DFT results

[HSE06 on r2SCAN geometries] amorphous In-Ga-Zn oxide (In:Ga:Zn = 2:1:3), Zn atom (bonded to 4 O; 3.50 Å from the defect) at interstitial H (charge -1; as H on metal; nearest metals Zn at 1.7 Å, In at 2.0 Å, Zn at 3.0 Å, In at 3.0 Å and Zn at 3.5 Å) (remark: such values missed their lab check; a learned potential made the glass; usually not the lowest form at this charge): quadrupole coupling C_Q of ⁶⁷Zn = -26.6 MHz
[DD-PBE0 on HSE06 geometries] beta-Si3N4, pair made of a phosphorus-for-silicon substitution and an interstitial oxygen atom, charge 0, spin 1/2, about Cs symmetry, nucleus: O with 1 P at 1.49 Å, part of the defect, 4.48 Å from the atom with the most spin: isotropic ¹⁷O hyperfine coupling a = 0.03 MHz, axial ¹⁷O hyperfine coupling b (A∥ = a + 2b) = -0.10 MHz, quadrupole coupling eQVzz/h of ¹⁷O = -4.78 MHz, net spin on the atom (in its Voronoi cell) = 0.000 electrons
[PBEsol] O diffusion along the Σ11 (113)[1-10] symmetric tilt grain boundary in fcc Cu (remark: the same calculation in r2SCAN missed its lab check): activation energy including any defect formation (along [1-10]) = 0.76 eV, activation energy including any defect formation (along [33-2]) = 0.95 eV, activation energy in the easiest direction minus the bulk's = 0.19 eV, activation energy in the easiest direction minus the bulk's, plus the segregation energy = -0.54 eV
[RPBE//r2SCAN+rVV10] Si(100)-(2×1), with one H on each dimer atom, etch step (*Si)2(*SiH)SiF + H2O(g) → (*Si)2SiF(OH) + *SiH2 (H2O breaking the Si-Si dimer bond), 1.18 nm² cell (remark: not checked against measurements): adsorption energy before reaction (negative if bound) = 0.04 eV, reaction energy (from the separated reactants to the product) = -0.46 eV
[r2SCAN+rVV10] La-doped zinc-blende Al0.83Sc0.17N (16.7% of cations replaced), fully relaxed Al32Sc8La8N48 supercell, one special quasi-random structure: mean Bader charge of Al = 2.47 e, mean Bader charge of Sc = 1.85 e, mean Bader charge of La = 1.78 e, mean Bader charge of N = -2.25 e
[transition-state theory with Eckart tunneling on ωB97M-V//ωB97X-D3(BJ)] homogeneous gas reaction SiH3N(CH3)2 + H → SiH2N(CH3)2 + H2 (abstraction by H): log10 of the rate constant in cm³ molecule⁻¹ s⁻¹ (100 °C, high-pressure limit) = -12.2, log10 of the rate constant in cm³ molecule⁻¹ s⁻¹ (200 °C, high-pressure limit) = -11.8, log10 of the rate constant in cm³ molecule⁻¹ s⁻¹ (300 °C, high-pressure limit) = -11.5, log10 of the rate constant in cm³ molecule⁻¹ s⁻¹ (400 °C, high-pressure limit) = -11.3
[dielectric-dependent range-separated hybrid r2SCAN] antimony adatom on a free-standing trigonal-prismatic (2H) WSe2 monolayer: most stable charge with Fermi level in mid gap = 0.00 e, highest stable charge = 1 e, lowest stable charge = -1 e
[r2SCAN+rVV10] polar orthorhombic HfO2 (space group Pca2_1) with 3.12% of the cations replaced by Si and 3.12% by Sn, fully relaxed Hf30SiSnO64 supercell, one special quasi-random structure (remark: not checked against measurements): mean optical permittivity = 4.68
[r2SCAN+rVV10] pristine am-Al2O3 surface, O atom (bonded to O and Al of the surface) of adsorbed atomic O, surface coverage 0.90 nm⁻² (remark: one small patch, and a learned potential made the glass): bond length O-O (to the surface) = 1.55 Å, bond length O-Al (to the surface) = 1.74 Å, height above the adsorbate-free surface's top heavy atom = 1.2 Å
[r²SCAN] amorphous In2O3, In atom (bonded to 6 O; 3.73 Å from the defect) at an O vacancy holding two H (charge 0; as two H on metals; the missing O was bonded to 4 In; nearest metals In at 2.0 Å, In at 2.2 Å, In at 2.3 Å, In at 2.6 Å and In at 3.7 Å) (remark: such values missed their lab check, which had only other elements; a learned potential made the glass): quadrupole coupling C_Q of ¹¹⁵In = -111 MHz, field-gradient asymmetry η = 0.79
[r2SCAN+rVV10] (001)-oriented SrRuO3/P4mm-BaTiO3/SrRuO3 heterostructure with RuO2-terminated electrodes under short-circuit boundary conditions, 17 cation planes thick, ending in BaO, cubic perovskite SrRuO3 strained to fit the film, abrupt single-domain model, with Sr in place of all the outermost cations at its top interface, polarized toward the top interface, at the interface that the polarization points away from (remark: not checked against measurements): areal density of contacts from the film's Ba to the electrode's Ru = 25.4 per nm², shortest length of contacts from the film's Ba to the electrode's Ru = 3.45 Å, mean length of contacts from the film's Ba to the electrode's Ru = 3.45 Å, areal density of contacts from the film's Ba to the electrode's Sr = 6.4 per nm², shortest length of contacts from the film's Ba to the electrode's Sr = 3.97 Å, mean length of contacts from the film's Ba to the electrode's Sr = 3.97 Å
[RPBE] S at the Rh(111)/α-quartz SiO2(0001) coincidence interface with O-terminated SiO2, 1 solute per 0.81 nm², 13:4 surface unit cell match, twist angle 13.9°, SiO2 strain -1.5% and -1.5% (remark: the same calculation in r2SCAN missed its lab check; an idealized interface, with no sites tried inside the SiO2; the fracture surfaces are metastable; the bare oxygen-rich face may have a lower form): Rice-Wang change in the work of separation per solute atom (negative if embrittling) (solute on the Rh fracture surface) = -2.71 eV
[PBEsol on r2SCAN+rVV10 geometries] free-standing (01-11) film of 6 cation layers cut from hexagonal (P-3m1) La2O3, indexed on a 3.9 × 3.9 × 6.1 Å cell, 2×1 cell, with 3 × (O replaced by NH) on each face per 55 Å² cell (remark: not checked against measurements; sensitive to the arrangement of H): magnitude of the difference between its faces' vacuum levels = 0.00 eV
[scalar-relativistic ωB97M-V] isolated neutral Ba–Re diatomic system, lowest-lying state found, measured from the free-atom dissociation limit (remark: not checked against measurements; lacks spin-orbit coupling, which matters here): interaction energy (2 Å apart) = 2.442 eV, interaction energy (2.2 Å apart) = 0.395 eV, interaction energy (2.4 Å apart) = -0.177 eV
[r2SCAN+rVV10 on rescaled r2SCAN geometries] NiSi (Pnma), F trapped at a vacancy of Ni, F next to 2 Si, including the vacancy's formation, F taken from HF with release of H2, removed Ni referred to the pure element (remark: not checked against measurements): solution energy (without zero-point energy) = 3.57 eV, solution energy (with zero-point energy from r2SCAN) = 3.51 eV
[transition-state theory on r2SCAN+rVV10] amorphous SiO2 surface with an OH density of 4.1 nm⁻², reaction C5H9O2* + H2 → tBuCOOH + H* at a full inhibitor layer of pivalic acid (bound by tBuCOOH + OH* → C5H9O2* + H2O; 2.8 per nm²), A = 1.45 nm², P = 10 Pa (remark: this method missed its lab check on layers' densities and losses; one patch of a glass that a learned potential made; the slab has a lower form): Arrhenius activation energy of the reaction from the adsorbed state (250 °C) = 1.88 eV, log10 of the prefactor of the reaction from the adsorbed state in s⁻¹ (250 °C) = 9.8, log10 of the rate constant of the reaction from the adsorbed state in s⁻¹ (250 °C) = -8.2, log10 of the reverse rate constant in s⁻¹ (250 °C) = 2.1, log10 of the reaction probability per collision (250 °C) = -20.8